HISS gives N on O's site near the interface of amorphous Al2O3 on amorphous In3GaZn2O8 (6.9 Å into the amorphous In3GaZn2O8 from interface 1, at a site bonded to 1 Ga + 1 In + 2 Zn) (remark: one site in one model; shallow levels aren't counted; includes a wider rearrangement of the stack; a more oxidized form may be more stable) a stable charge with the Fermi level at the VBM of amorphous In3GaZn2O8 of 5 e and a stable charge with the Fermi level at the CBM of amorphous In3GaZn2O8 of -1 e.